{"compound": "trigonal BaGa2H2", "space_group": "#164", "method": "r2SCAN+rVV10", "electronic density of states near the Fermi level (within about 0.2 eV) [states/eV per atom]": 0.042}
{"compound": "Ta3WN4", "space_group": "Imm2", "method": "DFT (LDA)", "electronic density of states near the Fermi level (within about 0.2 eV) [states/eV per atom]": 0.295}